{"compound": "gas-phase DEA reaction POCl₃ + e⁻ → PCl₃ + O⁻", "method": "CCSD(T)//ωB97X-D3(BJ)", "remark": "not checked against measurements", "thermochemical onset at 0 K [eV]": 3.86}
{"compound": "BHBr adsorbed on W(110)", "method": "rev-vdW-DF2", "d_min(B–W), adsorbate B to surface W [angstrom]": 2.15, "d_min(H–W), adsorbate H to surface W [angstrom]": 1.96, "d_min(Br–W), adsorbate Br to surface W [angstrom]": 2.90, "B–H bond length in the adsorbate [angstrom]": 1.28, "B–Br bond length in the adsorbate [angstrom]": 1.99}
{"compound": "diamond cubic silicon", "space_group": "Fd3̄m", "system": "interstitial vanadium, charge 0, spin 5/2, about Td symmetry, nucleus: Si with 4 Si at 2.35 to 2.40 Å and 1 V at 2.72 Å, 2.72 Å from the atom with the most spin, mean of 6 alike", "method": "PBEsol on HSE06 geometries", "remark": "the ground state is unsure", "Voronoi spin population of the atom [electrons]": 0.100}
{"compound": "substitutional nitrogen impurity (N_O) in amorphous InGaZnO₄ prepared by melt quenching at 3 K/ps", "system": "O site, original bond lengths Ga–O 1.88 Å, Zn–O 2.02 and 2.10 Å, In–O 2.29 Å", "method": "HISS", "remark": "a learned potential made the glass; not checked against measurements, and a related check on crystals missed; one site in one model; includes a lasting rearrangement of the glass", "charge-state transition level (−/+) under the CBM [eV]": 0.98, "charge-state transition level (−/+) referenced to the VBM [eV]": 2.52}
{"compound": "amorphous In-Ga oxide (In:Ga = 3:1)", "system": "O atom (bonded to 4 In at 2.12 to 2.27 Å), defect-free, quenched sample 4", "method": "r²SCAN", "remark": "such values missed their lab check; a learned potential made the glass", "¹⁷O quadrupole coupling C_Q (eQV_zz/h) [MHz]": 2.21, "quadrupolar asymmetry parameter ηQ": 0.54}
{"compound": "solid Zr(C8H13O3)4 (C8H13O3 has SMILES CC([O-])=CC(=O)OC(C)(C)C)", "system": "molecular solid crystallizing in I41/a, primitive cell containing 2 formula units", "method": "PBE0-D4//rev-vdW-DF2", "remark": "the same calculation in rev-vdW-DF2 missed its lab check on differences between like compounds", "energy of sublimation in the static-lattice approximation [kJ/mol]": 166.9, "sublimation enthalpy ΔH_sub at 298 K [kJ/mol]": 162.7, "van der Waals (D4) contribution to the static-lattice sublimation energy [kJ/mol]": 184.4}
{"compound": "gas-phase dissociation Zr(NEtMe)⁻ → Zr + NEtMe⁻", "method": "ωB97M-V//ωB97X-D3(BJ)", "remark": "not checked against measurements; an atom's spin-orbit lowering may be too small", "ΔE_diss(0 K) [eV]": 3.25}
{"compound": "wurtzite cadmium selenide", "system": "interstitial H", "method": "DD-RSH-CAM", "remark": "spin-orbit coupling matters here, and is left out; a charge may not be stable; this method missed its lab check", "charge-state transition level (−/+) referenced to the VBM [eV]": 2.02, "charge-state transition level (−/+) under the CBM [eV]": 0.08}